Simulation summary

Task: estimate the optB88-vdW result for Ge5S2Se6Te2 (P3m1).
Answer: density of electronic states g(E) within roughly 0.4 eV on either side of the Fermi level 0.446 states/eV per atom

Task: estimate the r2SCAN+rVV10 result for orthorhombic MgMnPt2 (#65).
Answer: density of electronic states g(E) within roughly 0.4 eV on either side of the Fermi level 0.260 states/eV per atom, spin polarization near EF -8.42 % and maximum site-projected spin moment 4.142 Bohr magnetons

Task: estimate the PBEsol+SOC result for GaB3Sb4 (Pmm2).
Answer: density of electronic states g(E) within roughly 0.4 eV on either side of the Fermi level 0.050 states/eV per atom

Task: estimate the DFT (PBEsol) result for monoclinic ZrTi2C (#12).
Answer: density of electronic states g(E) within roughly 0.4 eV on either side of the Fermi level 0.936 states/eV per atom and highest zone-center phonon frequency of the computed cell 644.9 cm-1